First-principles data

Task: estimate the DFT-r2SCAN result for TiNb₂TaC₄ (Pmmm).
Answer: ρ(300 K) 20.5 μΩ·cm